Simulation summary

We ran r2SCAN+rVV10 on a (100)-oriented SrMg2Sn2 surface [P4/nmm] (film 9.5 angstroms in thickness) and found that its work function is 3.54 eV.
We ran PBEsol on the (101) surface of Ta5Pd [P4/mmm] (12.4 Å film) and found that its work function is 3.75 eV.
When a (100) surface slab of LaIrSn3 (film thickness ~10 Å, plane indexed on the ordered lattice, Al replacing the outermost Sn atoms) is calculated with r²SCAN, the work function is 3.98 eV.
We ran optPBE-vdW on the (0001) surface of Fe2Co3 [R-3m] (10.1 Å film) (remark: not the ground state) and found that its work function is 5.33 eV.